* ZnMg₃Te₄ (space group Cm): MACE-MPA-0 (machine-learned potential) enthalpy of formation -0.80 eV/atom
* AuGeTe₄, thin (100)-oriented layer, about 10 Å thick (on the ordered crystal's own axes), with S for the outermost Te: DFT (r2SCAN) calculated E_gap 0.00 eV
* Al₂Nb₂Ti₃C₃ (space group R-3m): DFT (PBEsol) DOS within ~0.4 eV of EF 0.354 states/eV per atom
* (010)-oriented WScO₄ surface (space group Cmmm), 3.5 Å film: hybrid DFT (HSE06) (remark: doubtful) work function Φ 3.28 eV
* In5NP4 (space group R3m), (11-20) surface, 6.1 Å film: DFT (PBEsol) surface formation energy 0.67 J/m²
* Al₂ScB₃N₆ (space group Cm), Sn_Al (site 2 of 2), 1 in 6: AM05 (remark: doubtful: it includes the strain energy of another functional's geometry) substitution energy E_sub 5.77 eV
* (100)-oriented AlZn₂Y₂ surface (space group P4/mbm), 13.8 Å film: hybrid DFT (HSE06) calculated E_gap 0.00 eV
* NiSeO₃ (space group Pnma): HISS (remark: not the ground state) calculated E_gap 5.16 eV
* Ru2Te3 (space group R-3): HISS calculated E_gap 0.00 eV
* AuBa₄PTeS (space group Pm): hybrid DFT (HSE06) average nearest-neighbor distance around Te (CN = 6) 3.462 Å
* InYSe₃ (space group R3m), ultrathin sheet, 3 layers: HSE06+D3(BJ) (remark: doubtful: the run may have ended in a false, metastable or unconverged electronic or spin state) E_vac − E_VBM 4.56 eV
* (001)-oriented NiInO₃ surface (space group Pnma), 7.6 Å film: DFT (r2SCAN) mean nearest-neighbour distance 1.939 Å, slab thickness d between the centres of the outermost atoms 6.759 Å, minimum atomic pair distance r_min 1.856 Å
* Zn₃Au₂Sc₂ (space group C2/m): hybrid DFT (HSE06) (remark: doubtful: it includes the strain energy of another functional's geometry) enthalpy of formation -0.55 eV/atom
* IrIn3 (space group Pnma), (100) surface, 11.2 Å film: HSEsol (remark: doubtful: it includes the strain energy of another functional's geometry) surface formation energy 1.33 J/m²
* SnAg₂Sb (space group P2₁/m): HISS DOS within ~0.4 eV of EF 0.297 states/eV per atom
* Na2Ti6O13 (space group C2/m), neutral O vacancy (site 2 of 7), 42-atom cell: DD-PBE0 (remark: doubtful: the run may have ended in a false, metastable or unconverged electronic or spin state) calculated ε(lowest unoccupied) − ε(highest occupied) 0.000 eV
* (001)-oriented Ni₂CoMo surface (space group Cmcm), 4.1 Å film: DFT (PBEsol) work function Φ 5.24 eV
* Bi₂Ag₂RbCs₃ (space group Pm), neutral V_Bi (site 2 of 2), 32-atom cell: WC calculated maximum gap around the Fermi energy 0.756 eV, calculated ε(lowest unoccupied) − ε(highest occupied) 0.000 eV
* Ca2PbBr6 (space group P-31m), (10-10) surface, 18.9 Å film: SG4 CBM depth below vacuum 2.63 eV
* SrClBr (space group P4/nmm), neutral Br interstitial, 24-atom cell: r²SCAN+rVV10 total magnetic moment per cell 1 μB, highest spin moment of any atom 0.302 μB
* (11-20)-oriented Zn₃Mg₂Se₂Te₃ surface (space group R3m), 8.5 Å film: DFT (PBEsol) E_vac − E_VBM 5.46 eV
* Cd₃Mg₂SSe₄ (space group R3m): HISS calculated E_gap 2.41 eV
* Sn₃GaPt₄Ca₂ (space group P-4m2), neutral Caᵢ, 30-atom cell, from the pure elements: DFT (r2SCAN) formation energy E_f 1.27 eV
* BaSrHf2O6 (space group Pm): DFT (LDA) conduction-band effective mass 0.53 m₀
* Nb₅Te (space group C2/m): mBEEF DOS within ~0.4 eV of EF 0.741 states/eV per atom
* In₄AgCuAs₂Te₄ (space group C222): DFT (r2SCAN) average nearest-neighbor distance around Ag (CN = 4) 2.760 Å
* Pt₂LaMgCa (space group F222): revTPSS (remark: doubtful: it includes the strain energy of another functional's geometry) ΔE_mix vs. I4/mmm Mg₂LaPt₂ and I4/mmm Ca₂LaPt₂ 10.25 meV atom⁻¹
* Ni₂Pt₃Co (space group C2/m), neutral Co_Ni (site 2 of 3), 36-atom cell, from the pure elements: SevenNet-0 (machine-learned potential) formation energy E_f -0.15 eV
* Ge3Si3C8 (space group R3m), P substituting for Si (site 2 of 3), 8.33% P: GFN1-xTB (tight binding) calculated ε(lowest unoccupied) − ε(highest occupied) 0.000 eV
* FeCoPd2 (space group I4/mmm), (100) surface, 5.6 Å film: hybrid DFT (HSE06) calculated E_gap 0.00 eV
* Sn₃AgPd₅ (space group P6₃/mcm): DFT (PBEsol) frequency of the lowest Γ-point optical mode (negative values denote imaginary frequencies) -28.30 cm⁻¹
* tetragonal WCaO₄: SOGGA enthalpy of formation -2.62 eV/atom; vs measured: formation enthalpy = -1645.2 kJ/mol (single crystal, 298 K)